1. NaLi2H3 (Immm): r2SCAN net magnetic moment μ 0.00 μB/atom
2. Ba-Sn compound BaSn3 (Pm-3m, #221): r2SCAN net magnetic moment μ 0.00 μB/atom
3. Li4N6Si2Sr3 (C2/m, #12): r2SCAN+rVV10 net magnetic moment μ 0.00 μB/atom
4. Sr-Mg-Hg compound Sr2Mg2Hg (I4/mmm, #139): r2SCAN net magnetic moment μ 0.00 μB/atom
5. ZrSnF6 (zirconium tin fluoride) (P2/c, #13): r2SCAN+rVV10 net magnetic moment μ 0.00 μB/atom
6. Ba-Tl-Al compound Ba2Tl3Al (P3m1, #156): r2SCAN net magnetic moment μ 0.00 μB/atom
7. AcBiNb2O8 (actinium bismuth niobium oxide) (C2, #5): r2SCAN net magnetic moment μ 0.00 μB/atom
8. Ag2HNaS2 (P3m1, #156): r2SCAN net magnetic moment μ 0.00 μB/atom
9. MoB (molybdenum monoboride) (Pnma, #62): r2SCAN net magnetic moment μ 0.00 μB/atom
10. Ir-Cu-Be compound IrCuBe2 (Fm-3m, #225): PBEsol net magnetic moment μ 0.00 μB/atom
11. Ca4GeS5 (I4, #79): r2SCAN net magnetic moment μ 0.00 μB/atom
12. Li2Sc3O5 (lithium scandium oxide) (C2/m, #12): r2SCAN net magnetic moment μ 0.00 μB/atom
13. H3NO6Sr2 (P-62m, #189): r2SCAN net magnetic moment μ 0.00 μB/atom
14. Mn3PtH (P-4m2): r2SCAN net magnetic moment μ 0.00 μB/atom
15. Mn2Co2C (manganese cobalt carbide) (P4/mmm, #123): PBE net magnetic moment μ 0.51 μB/atom
16. BaPtAs (barium platinum arsenide) (P6_3/mmc, #194): r2SCAN+rVV10 net magnetic moment μ 0.00 μB/atom
17. La-U-Ru compound La2URu3 (P6_3/mmc, #194): r2SCAN (remark: the magnetic order is undecided) net magnetic moment μ 0.05 μB/atom
18. C3F2Hf4 (P-3m1, #164): r2SCAN+rVV10 net magnetic moment μ 0.00 μB/atom
19. SrPtP (strontium platinum phosphide) (P-6m2, #187): r2SCAN net magnetic moment μ 0.00 μB/atom
20. K2Te3 (potassium tritelluride) (Immm, #71): r2SCAN net magnetic moment μ 0.00 μB/atom
21. Li4PdH4 (lithium palladium hydride) (I4/mmm, #139): r2SCAN net magnetic moment μ 0.00 μB/atom
22. CuTe (F-43m): PBE net magnetic moment μ 0.00 μB/atom
23. Cs2Sn2O3 (cesium tin oxide) (Pm-3m, #221): r2SCAN+rVV10 net magnetic moment μ 0.00 μB/atom
24. RbF3 (rubidium fluoride) (Ibam, #72): r2SCAN+rVV10 net magnetic moment μ 0.00 μB/atom